1. rutile GeO$_2$, Tc dopant on a Ge site, charge +1, spin 1, about C2h symmetry, nucleus: O with 1 Tc at 1.91 Å and 2 Ge at 1.91 Å, 1.91 Å from the atom with the most spin, mean of 2 alike: r²SCAN on HSE06 geometries (remark: the ground state is unsure) oxygen-17 quadrupole coupling constant (QCC) 4.17 MHz, spin-up minus spin-down electron count in the atom's Voronoi cell 0.006 electrons
2. θ-Al$_2$O$_3$, complex of a Ga dopant on an Al site and a Si dopant on an Al site, charge 0, spin 1/2, on the Al site with 4 O at a mean 1.77 Å and the Al site with 4 O at a mean 1.77 Å, about C1 symmetry, nucleus: O with 2 Al at 1.82 to 1.83 Å and 1 Ga at 1.84 Å, 3.34 Å from the atom with the most spin: r²SCAN on HSE06 geometries (remark: this charge is never the stable one) oxygen-17 quadrupole coupling constant (QCC) 3.36 MHz, spin-up minus spin-down electron count in the atom's Voronoi cell 0.062 electrons